Calculated properties

compound  symmetry  theory  result
monoclinic La3CTe2  C2/c, monoclinic  r2SCAN+rVV10  C-site V_zz 1.16 ×10²¹ V/m²; η_Q(C) 0.18; Te-site V_zz -4.25 ×10²¹ V/m²; η_Q(Te) 0.71
tetragonal MnNbO4  I-4m2, tetragonal  r2SCAN+U  Mn-site V_zz -4.20 ×10²¹ V/m²; η_Q(Mn) 0.00; absolute value of the nuclear quadrupole coupling constant of manganese 33.5 MHz; highest nuclear quadrupole resonance frequency of manganese 10.0 MHz; Nb-site V_zz 4.32 ×10²¹ V/m²; η_Q(Nb) 0.00
tetragonal Tl2ZnNiF6  P4/mmm, tetragonal  r2SCAN+U  Tl-site V_zz 0.30 ×10²¹ V/m²; η_Q(Tl) 0.68; Zn-site V_zz -0.44 ×10²¹ V/m²; η_Q(Zn) 0.00; absolute value of the nuclear quadrupole coupling constant of zinc 1.30 MHz; highest nuclear quadrupole resonance frequency of zinc 0.389 MHz
SnMoF6  C2/m  r2SCAN+U  Sn-site V_zz -5.90 ×10²¹ V/m²; η_Q(Sn) 0.12; Mo-site V_zz -15.8 ×10²¹ V/m²; η_Q(Mo) 0.02; absolute value of the nuclear quadrupole coupling constant of molybdenum 8.42 MHz; highest nuclear quadrupole resonance frequency of molybdenum 2.53 MHz
cubic FrBH4  F-43m, cubic  DFT-r2SCAN  Fr-site V_zz 0.00 ×10²¹ V/m²; B-site V_zz 0.00 ×10²¹ V/m²; H-site V_zz 1.79 ×10²¹ V/m²; η_Q(H) 0.00; absolute value of the nuclear quadrupole coupling constant of hydrogen 0.124 MHz; highest nuclear quadrupole resonance frequency of hydrogen 0.093 MHz
monoclinic MnFe2Co3Sn6  P2/m, monoclinic  DFT-r2SCAN  Mn-site V_zz -4.86 ×10²¹ V/m²; η_Q(Mn) 0.54; absolute value of the nuclear quadrupole coupling constant of manganese 38.8 MHz; highest nuclear quadrupole resonance frequency of manganese 11.1 MHz
triclinic C12H12BN8O4PbRe  P-1, triclinic  r2SCAN+rVV10  Pb-site V_zz -26.9 ×10²¹ V/m²; η_Q(Pb) 0.37; Re-site V_zz 9.77 ×10²¹ V/m²; η_Q(Re) 0.86; absolute value of the nuclear quadrupole coupling constant of rhenium 459 MHz; highest nuclear quadrupole resonance frequency of rhenium 124 MHz
Ni2Si(P2O7)2  C2/c  r2SCAN+U  Ni-site V_zz -8.11 ×10²¹ V/m²; η_Q(Ni) 0.20; absolute value of the nuclear quadrupole coupling constant of nickel 31.8 MHz; highest nuclear quadrupole resonance frequency of nickel 16.0 MHz; Si-site V_zz -1.42 ×10²¹ V/m²; η_Q(Si) 0.43
orthorhombic Ga4Al5  Cmmm, orthorhombic  DFT-r2SCAN  Ga-site V_zz -2.17 ×10²¹ V/m²; η_Q(Ga) 0.35; absolute value of the nuclear quadrupole coupling constant of gallium 8.96 MHz; highest nuclear quadrupole resonance frequency of gallium 4.57 MHz
cubic Ba2PbPuO6  Fm-3m, cubic  r2SCAN+U  O-site V_zz 5.87 ×10²¹ V/m²; η_Q(O) 0.10; absolute value of the nuclear quadrupole coupling constant of oxygen 3.63 MHz; highest nuclear quadrupole resonance frequency of oxygen 1.09 MHz
tetragonal Ca2AuZn7  P-4m2, tetragonal  DFT-r2SCAN  Ca-site V_zz 0.82 ×10²¹ V/m²; η_Q(Ca) 0.13; absolute value of the nuclear quadrupole coupling constant of calcium 0.814 MHz; highest nuclear quadrupole resonance frequency of calcium 0.174 MHz
K4MnF6  R-3c  r2SCAN+U  Mn-site V_zz 0.04 ×10²¹ V/m²; η_Q(Mn) 0.00; absolute value of the nuclear quadrupole coupling constant of manganese 0.320 MHz; highest nuclear quadrupole resonance frequency of manganese 0.096 MHz; F-site V_zz 3.26 ×10²¹ V/m²; η_Q(F) 0.25
monoclinic Bi2GeO5  Cm, monoclinic  DFT-r2SCAN  Bi-site V_zz -42.8 ×10²¹ V/m²; η_Q(Bi) 0.58; absolute value of the nuclear quadrupole coupling constant of bismuth 436 MHz; highest nuclear quadrupole resonance frequency of bismuth 70.7 MHz; Ge-site V_zz 7.20 ×10²¹ V/m²; η_Q(Ge) 0.39
omeiite (OsAs2)  Pnnm  DFT-r2SCAN  As-site V_zz -16.5 ×10²¹ V/m²; η_Q(As) 0.47; absolute value of the nuclear quadrupole coupling constant of arsenic 124 MHz; highest nuclear quadrupole resonance frequency of arsenic 64.1 MHz
rhombohedral MnCo2NiGa4  R-3m, rhombohedral  DFT-r2SCAN  Mn-site V_zz -0.64 ×10²¹ V/m²; η_Q(Mn) 0.00; absolute value of the nuclear quadrupole coupling constant of manganese 5.08 MHz; highest nuclear quadrupole resonance frequency of manganese 1.52 MHz; Co-site V_zz 0.64 ×10²¹ V/m²; η_Q(Co) 0.00
orthorhombic Gd3NbO4S3  Pna21, orthorhombic  DFT-r2SCAN  Nb-site V_zz 13.9 ×10²¹ V/m²; η_Q(Nb) 0.80; absolute value of the nuclear quadrupole coupling constant of niobium 107 MHz; highest nuclear quadrupole resonance frequency of niobium 16.9 MHz